DFT results

formula	space group	method	magnetic moment per atom [μB/atom]
AlZrTe	P-3m1	r2SCAN+rVV10	0.00